Simulation summary

At the HSE06 level, a (110)-oriented surface of InPd₂Gd (Fm3̄m) (7.1 Å film) (remark: doubtful: it includes the strain energy of another functional's geometry) shows a surface energy of 0.94 J/m2.
At the r2SCAN level, the (11-20) surface of MnCuGa (P-6m2) (4.1 Å film) (remark: doubtful: it includes the strain energy of another functional's geometry) shows a surface energy of 1.39 J/m2.
At the HSE06 level, a (112̄0)-oriented surface of Ba₃Se₂Po (P3̄m1) (9.5 Å film) shows a surface energy of 0.53 J/m2.
According to MS-B86bl, a (112̄0)-oriented surface of PdPtSi₄ (R3̄m) (4.1 Å film) (remark: doubtful: it includes the strain energy of another functional's geometry) has a surface energy of 1.05 J/m2.
At the MS-B86bl level, a (110)-oriented surface of AlRuMnTi (F4̄3m) (4.2 Å film) (remark: doubtful: it includes the strain energy of another functional's geometry) shows a surface energy of 2.10 J/m2.
At the MACE-MPA-0 (machine-learned potential) level, a (100)-oriented surface of PtGeS (Pca2₁) (11.7 Å film) shows a surface energy of 0.85 J/m2.
At the HISS level, a (110)-oriented surface of CoRh (P4/mmm) (9.2 Å film) (remark: doubtful: it includes the strain energy of another functional's geometry) shows a surface energy of 1.47 J/m2.
According to PET-OMat-S (machine-learned potential), a (101)-oriented surface of AlFe₅Si₄ (P4/mmm) (8.1 Å film) has a surface energy of 2.71 J/m2.
According to PET-MAD-S 1.6 (machine-learned potential), a (100)-oriented surface of RuTi₂Si₂ (P4/mbm) (9.2 Å film) has a surface energy of 2.51 J/m2.
At the PET-MAD-S 1.6 (machine-learned potential) level, a (010)-oriented surface of RhTa₅ (Cmmm) (6.8 Å film) shows a surface energy of 2.95 J/m2.
At the PET-OMAD-S (machine-learned potential) level, a (001)-oriented surface of BiAgSr (P4/nmm) (22.5 Å film) shows a surface energy of 0.24 J/m2.
According to r2SCAN, the (11-20) surface of Mg4IrPtAl2 (P-6m2) (8.6 Å film) has a surface energy of 1.39 J/m2.
At the r2SCAN level, the (001) surface of LiInSi2O6 (C2/c) (10.1 Å film) shows a surface energy of 1.45 J/m2.
According to EAM (force field), the (010) surface of TiAl5 (C2/m) (12.8 Å film) has a surface energy of 0.93 J/m2.
According to PBEsol, a (010)-oriented surface of MoW₂Nb₂Ta (Amm2) (6.8 Å film) has a surface energy of 3.07 J/m2.
At the r2SCAN level, a (100)-oriented surface of Ga₂PdPtLa (P4/nmm) (6.5 Å film) shows a surface energy of 1.20 J/m2.